Calculated properties

formula & symmetry & method & remark & formation energy [eV/atom] \\
\hline
As1 Ga3 S2 Se1 & Cm & r2SCAN & doubtful: it includes the strain energy of another functional's geometry & -0.12 \\
Hf3 N4 Zr2 & C2/m & r2SCAN & - & -1.81 \\